First-principles data

crystal & symmetry & system & theory & remark & result \\
\hline
Na3YCl6 & R-3 & - & PET-MAD-S 1.6 (machine-learned potential) & - & E_f -2.32 eV/atom \\
HfPtGe2 & Pmn21 & - & DFT (LDA) & - & average DOS within approximately ±0.2 eV of the Fermi level 0.392 states/eV per atom \\
Al2GaP2As & P3m1 & (11-20) slab, 3.9 Å slab & DFT-r2SCAN & - & ionization energy 6.02 eV \\
TaTi3 & Fm-3m & - & DFT-PBE & - & average DOS within approximately ±0.4 eV of the Fermi level 1.911 states/eV per atom; spin polarisation of the electronic states near the Fermi level 4.57 %; largest local magnetic moment (spin contribution) 0.539 μ_B \\
NiMoP2 & P63/mmc & W dopant on a Mo site, site fraction 1/8 & DFT-PBE & - & lattice parameter along the a axis 3.348 Å; length of lattice vector c 11.19 Å; average distance from the dopant site to its 8 nearest neighbors 2.553 Å; relative change in volume per atom 0.077 % \\
ordered Na2S0.5Se0.5 & P4/mmm & (1 0 1) slab, 3.8 Å slab & SevenNet-l3i5 (machine-learned potential) & - & surface formation energy 0.21 J/m² \\
SnSi2CGe2 & I-4m2 & - & PET-OMAD-S (machine-learned potential) & - & bulk modulus B_0 90 GPa \\
inverse perovskite Sc3InN & - & - & DFT-PBEsol & - & average DOS within approximately ±0.4 eV of the Fermi level 0.441 states/eV per atom \\
Sc3BiO6 & R3 & neutral Sc monovacancy (site 1 of 3), cell size N_atoms = 40 & DFT-PBEsol & doubtful & total magnetic moment per cell 0.498 μ_B; largest local magnetic moment (spin contribution) 0.031 μ_B \\
β-NaFeO2-type MgSiN2 & - & Sb dopant on a Si site, site fraction 1/8 & DFT-PBEsol & - & lattice parameter along the a axis 5.402 Å; cell parameter along the b axis 6.486 Å; length of lattice vector c 5.066 Å; average distance from the dopant site to its 4 nearest neighbors 2.073 Å; relative change in volume per atom 4.108 % \\
Ge3SSeTe & Cm & (0 1 0) slab, 4.0 Å slab & DFT-PBE & - & ⟨d_NN⟩ 2.536 Å; distance between the top and bottom atomic planes of the slab 2.752 Å; shortest interatomic distance 2.416 Å \\
Sr4Se3S & Pm-3m & - & DFT-r2SCAN & - & direction-averaged hole mass m_h (harmonic mean) 0.481 m_0; ΔH_mix relative to SrSe (Fm-3m) and SrS (Fm-3m) 10.20 meV atom⁻¹ \\
RbInS2 & I-42d & (1 1 0) slab, 5.2 Å slab & HSE06@PBE & - & electron affinity (EA) 1.92 eV \\
TiSnTeSSe2 & - & two-dimensional (2D) nanosheet & DFT-r2SCAN & doubtful: it includes the strain energy of another functional's geometry & E_f -0.72 eV/atom \\
LaSO & Cmce & (110) surface, 5.4 Å film & DFT-PBE & - & surface formation energy 0.81 J/m² \\
FeCu & P4/mmm & (1 1 0) slab, 3.5 Å slab & DFT-PBEsol & - & average DOS within approximately ±0.2 eV of the Fermi level 1.079 states/eV per atom; spin polarisation of the electronic states near the Fermi level -73.46 %; largest local magnetic moment (spin contribution) 2.706 μ_B \\